DFT-r2SCAN gives wurtzite Zn0.67Mg0.33O doped with Zr (2.08% of cation sites), charge-compensated by cation vacancies (2.08% of cation sites) (stress-free, one quasi-random Zn30Mg16ZrO48 cell) (remark: not checked against measurements) a longitudinal sound velocity v33^D of 6.23 km s⁻¹.
DFT (LDA) gives wurtzite GaN alloyed with Mg and Mo at 12.5% and 4.17% of the cation sites, respectively (stress-free, one quasi-random Ga40Mg6Mo2N48 cell) (remark: not checked against measurements) a longitudinal sound velocity v33^D of 7.62 km s⁻¹.
DFT-HSE06 gives wurtzite GaN with Be on 12.5% of the cation sites and Si on 12.5% of the cation sites (stress-free, one quasi-random Ga36Be6Si6N48 cell) (remark: not checked against measurements) a longitudinal sound velocity v33^D of 8.42 km s⁻¹.
DFT (LDA) predicts that indium-doped wurtzite AlN (8.33% of cation sites) with dopants only in alternate basal planes (stress-free, Al44In4N48 cell) has a longitudinal sound velocity v33^D of 10.17 km s⁻¹.
DFT-PBEsol predicts that wurtzite AlN alloyed with Mg and Ta at 16.7% and 8.33% of the cation sites, respectively ((0001) film at -3% biaxial strain, one quasi-random Al36Mg8Ta4N48 cell) (remark: not checked against measurements) has a longitudinal sound velocity v33^D of 9.28 km s⁻¹.
r2SCAN+rVV10 predicts that wz-AlN with a cation-site La concentration of 8.33% (stress-free, one quasi-random Al44La4N48 cell) has a longitudinal sound velocity v33^D of 9.78 km s⁻¹.
DFT (LDA) predicts that wurtzite ZnO alloyed with Na and B at 4.17% and 4.17% of the cation sites, respectively (stress-free, one quasi-random Zn44Na2B2O48 cell) (remark: not checked against measurements) has a longitudinal sound velocity v33^D of 6.62 km s⁻¹.
DFT-PBEsol gives wurtzite AlN doped with Si (6.25% of cation sites), charge-compensated by cation vacancies (2.08% of cation sites) ((0001) film at +1% biaxial strain, one quasi-random Al44Si3N48 cell) (remark: not checked against measurements) a longitudinal sound velocity v33^D of 10.47 km s⁻¹.
DFT-HSE06 gives wurtzite ZnO with Se on 8.33% of the anion sites (stress-free, Zn48O44Se4 cell) (remark: not checked against measurements) a longitudinal sound velocity v33^D of 6.28 km s⁻¹.
DFT-HSE06 predicts that wurtzite GaN alloyed with Zn and Ta at 4.17% and 2.08% of the cation sites, respectively (stress-free, one quasi-random Ga45Zn2TaN48 cell) (remark: not checked against measurements) has a longitudinal sound velocity v33^D of 7.90 km s⁻¹.
DFT (LDA) predicts that wz-AlN with a cation-site Y concentration of 41.7% (stress-free, one quasi-random Al28Y20N48 cell) has a longitudinal sound velocity v33^D of 7.34 km s⁻¹.
DFT-r2SCAN gives wurtzite AlN with Mg on 16.7% of the cation sites and Ti on 16.7% of the cation sites ((0001) film at -2% biaxial strain, one quasi-random Al32Mg8Ti8N48 cell) (remark: not checked against measurements) a longitudinal sound velocity v33^D of 9.95 km s⁻¹.
DFT (LDA) predicts that wurtzite AlN alloyed with Mg and Zr at 16.7% and 16.7% of the cation sites, respectively ((0001) film at -3% biaxial strain, one quasi-random Al32Mg8Zr8N48 cell) (remark: not checked against measurements) has a longitudinal sound velocity v33^D of 9.14 km s⁻¹.
DFT (LDA) gives wurtzite AlN with Ca on 16.7% of the cation sites and Zr on 16.7% of the cation sites ((0001) film at +3% biaxial strain, one quasi-random Al32Ca8Zr8N48 cell) (remark: not checked against measurements) a longitudinal sound velocity v33^D of 7.69 km s⁻¹.
DFT-r2SCAN gives wurtzite AlN with Hf on 8.33% of the cation sites and C on 8.33% of the anion sites (stress-free, one quasi-random Al44Hf4C4N44 cell) a longitudinal sound velocity v33^D of 9.60 km s⁻¹.
DFT-r2SCAN gives wz-AlN with a cation-site Gd concentration of 16.7% (stress-free, one quasi-random Al40Gd8N48 cell) a longitudinal sound velocity v33^D of 8.49 km s⁻¹.